{"compound": "hydrogen-terminated silicon (110) with one Si-H bond per top-layer atom", "system": "etch step (*Si)Si(OH)3 + H2O(g) → *SiH + Si(OH)4(g) (H2O breaking the last Si-Si back bond; once the site has reacted with 2 H2O), 1.25 nm² supercell", "method": "HSE06-D3(BJ)//r²SCAN+rVV10", "remark": "its k-points omit Γ, so the gap may be too wide; may include the relief of strain in an etched pit", "calculated gap of the thin slab with its surface states (after the step, with any gaseous product gone) [eV]": 2.55, "highest occupied level of the slab (after the step, with any gaseous product gone, relative to vacuum) [eV]": -5.59, "lowest unoccupied level of the slab (after the step, with any gaseous product gone, relative to vacuum) [eV]": -3.03}